Computed values

compound; symmetry; case; theory; remark; result
β-Si₃N₄; -; Ta substituting for Si (Ta_Si), Q = 0, S = 1/2, point group ~Cs; r2SCAN on HSE06 geometries; -; "total spin population on the N atoms 0.25 electrons; total spin population on the Si atoms 0.14 electrons; total spin population on the Ta atoms 0.60 electrons"
tetragonal rutile SnO₂; -; N substituting for O (N_O), q = +3, S = 1, approximate C1 symmetry; HSE06 hybrid DFT; this charge is never the stable one; "total spin population on the N atoms 1.25 electrons; total spin population on the O atoms 0.70 electrons; total spin population on the Sn atoms 0.05 electrons"
sinoite (Si₂N₂O); -; vacancy on the O sublattice (V_O), defect charge -1, electron spin 1/2, point symmetry ~C1; PBEsol on HSE06 geometries; -; "total spin population on the N atoms 0.26 electrons; total spin population on the O atoms 0.07 electrons; total spin population on the Si atoms 0.67 electrons"
monoclinic ZrO₂; P2₁/c, monoclinic; N substituting for O (N_O), q = 0, S = 1/2, 3-fold coordinated O site with a mean Zr–O distance of 2.09 Å, approximate C1 symmetry; PBEsol on HSE06 geometries; this charge is never the stable one; "total spin population on the N atoms 0.76 electrons; total spin population on the O atoms 0.24 electrons; total spin population on the Zr atoms 0.00 electrons"
diamond cubic Si; -; O interstitial neighboring the N interstitial (Oᵢ–Nᵢ), Q = 0, S = 1/2, point group ~Cs; DD-PBE0 on HSE06 geometries; this charge is never the stable one; "total spin population on the N atoms 0.02 electrons; total spin population on the O atoms 0.01 electrons; total spin population on the Si atoms 0.97 electrons"
zincite (ZnO); -; N substituting for O (N_O), Q = 0, S = 1/2, point group ~Cs; r2SCAN on HSE06 geometries; its structure isn't quite that of the measured centre; "total spin population on the N atoms 0.60 electrons; total spin population on the O atoms 0.23 electrons; total spin population on the Zn atoms 0.17 electrons"